Simulation summary

With RPBE//rev-vdW-DF2, we obtain for the dissociation of adsorbed H2O into adsorbed OH and H on Ru(10-15) with 1.8 preadsorbed ethylbenzene molecules per nm² (1.69 nm² cell, PhEt: ethylbenzene) (remark: any barrier to entering the layer is left out) an energy of the activated complex relative to the reactant in the gas phase of 0.41 eV.